Calculated properties

Calculations on rutile stannic oxide with r2SCANh yield a ΔH<sub>f</sub> of -1.86 eV atom⁻¹. Experimentally, it has a formation enthalpy of -577.6 kJ/mol (tetragonal, 298.15 K). With r2SCANh, we obtain for the potassium gold aluminum telluride K<sub>2</sub>AuAl<sub>3</sub>Te<sub>6</sub> (C2/c) a ΔH<sub>f</sub> of -0.81 eV atom⁻¹. Calculations on the magnesium aluminum silicide MgAl<sub>2</sub>Si<sub>2</sub> (P-3m1) with r2SCAN yield a ΔH<sub>f</sub> of -0.02 eV atom⁻¹. Calculations on Li<sub>8</sub>Cu<sub>8</sub>B<sub>9</sub>C<sub>30</sub>N<sub>9</sub>I<sub>16</sub> (P2) with r2SCAN+rVV10 yield a ΔH<sub>f</sub> of -0.57 eV atom⁻¹. With r2SCAN+rVV10, we obtain for TlNbO<sub>2</sub>F<sub>2</sub> (P31m) a ΔH<sub>f</sub> of -2.74 eV atom⁻¹. Calculations on the cesium rubidium titanium oxide Cs<sub>4</sub>Rb<sub>2</sub>Ti<sub>2</sub>O<sub>7</sub> (P2<sub>1</sub>/c) with r2SCAN yield a ΔH<sub>f</sub> of -2.40 eV atom⁻¹. Calculations on the yttrium copper oxide Y<sub>3</sub>Cu<sub>2</sub>O<sub>6</sub> (I4/mmm) with r2SCAN yield a ΔH<sub>f</sub> of -2.75 eV atom⁻¹. Calculations on ZrNbReSiO<sub>10</sub> (P4<sub>2</sub>) with r2SCAN yield a ΔH<sub>f</sub> of -2.52 eV atom⁻¹.